Computed values

r2SCAN+rVV10 gives an unsupported 6-cation-layer (100) slab cleaved from ferroelectric o-HfO₂ (Pca21) (polar axis c, 1×2 cell, bare, doped with 1 Nb for Hf and 1 N for O per 51 Å² cell, dopants in the middle layers) (remark: not checked against measurements; the doped film is only metastable) a site-averaged niobium effective coordination number of 5.4, a mean Nb–ligand bond length of 2.011 angstrom, an average q_Bader(Nb) of 2.73 e, a mean number of cations bound to N of 4, a mean N–ligand bond length of 2.160 angstrom and an average q_Bader(N) of -1.55 e.